## calcium fluoride [#225], Pᵢ
DD-RSH-CAM results
remark: this charge state isn't settled
distance from the P atom to its nearest neighbour, F (charge +5): 1.56 Å
distance from the P atom to its nearest neighbour, F (charge +3): 1.59 Å
distance from the P atom to its nearest neighbour, F (charge +1): 1.95 Å
distance from the P atom to its nearest neighbour, F (charge 0): 1.84 Å
distance from the P atom to its nearest neighbour, F (charge -1): 1.74 Å
distance from the P atom to its nearest neighbour, Ca (charge -3): 2.48 Å